substitutional fluorine impurity (F_O) in amorphous InGaZnO<sub>4</sub>, site: O, original bonds: O–In 2.05 Å, O–In 2.06 Å, O–In 2.12 Å by HSE06 (relaxed in HSE06) (remark: a learned potential made the glass; not checked against measurements; one site in one model; includes a lasting rearrangement of the glass) -> transition level (+1/-1) below E<sub>c</sub> -1.12 eV